First-principles data

DFT (r2SCAN) run on LaYCo2 (Pmc21) finished: resistivity–mean free path product along the worst axis = 69.6 ×10⁻¹⁶ Ω m²
DFT (r2SCAN) run on La3YRu8P8 (P4/mmm, tetragonal) finished: resistivity–mean free path product along the worst axis = 18.4 ×10⁻¹⁶ Ω m²
DFT (r2SCAN) run on Sc3Au4Ga2 (C2/m, monoclinic) finished: resistivity–mean free path product along the worst axis = 24.0 ×10⁻¹⁶ Ω m²
r²SCAN+rVV10 run on La2GaAs (Cmcm, orthorhombic) finished: resistivity–mean free path product along the worst axis = 304 ×10⁻¹⁶ Ω m²
DFT (r2SCAN) run on Pd6Ag2BP (R-3, rhombohedral) finished: resistivity–mean free path product along the worst axis = 25.7 ×10⁻¹⁶ Ω m²
DFT (r2SCAN) run on MgCu3Si2 (Immm) finished: resistivity–mean free path product along the worst axis = 15.5 ×10⁻¹⁶ Ω m²
DFT (r2SCAN) run on LiPaZrS4 (Imma, orthorhombic) finished: resistivity–mean free path product along the worst axis = 94.8 ×10⁻¹⁶ Ω m², spin polarisation of the current = 40 %
DFT (r2SCAN) run on Y2Pd6P3 (P-62m, hexagonal) finished: resistivity–mean free path product along the worst axis = 24.3 ×10⁻¹⁶ Ω m²
DFT (r2SCAN) run on Sc2ZrN3 (Immm, orthorhombic) finished: resistivity–mean free path product along the worst axis = 15.4 ×10⁻¹⁶ Ω m²
DFT (r2SCAN) run on RhPd3 (I4/mmm, tetragonal) finished: resistivity–mean free path product along the worst axis = 10.5 ×10⁻¹⁶ Ω m², spin polarisation of the current = -3 %
DFT (r2SCAN) run on RhPt4In (C2/m, monoclinic) finished: resistivity–mean free path product along the worst axis = 12.8 ×10⁻¹⁶ Ω m²
DFT (r2SCAN) run on MgZr3Rh2 (P4mm, tetragonal) finished: resistivity–mean free path product along the worst axis = 36.2 ×10⁻¹⁶ Ω m², spin polarisation of the current = -3 %
DFT (r2SCAN) run on Cu2Zn8Al (C2/m) finished: resistivity–mean free path product along the worst axis = 13.8 ×10⁻¹⁶ Ω m²
DFT (r2SCAN) run on Ni4Rh (I4/m, tetragonal) finished: resistivity–mean free path product along the worst axis = 7.18 ×10⁻¹⁶ Ω m², spin polarisation of the current = 15 %
DFT (r2SCAN) run on CaPdPb (Pnma, orthorhombic) finished: resistivity–mean free path product along the worst axis = 26.8 ×10⁻¹⁶ Ω m²
DFT (r2SCAN) run on Ta4GaC2As (P-6m2) finished: resistivity–mean free path product along the worst axis = 47.8 ×10⁻¹⁶ Ω m²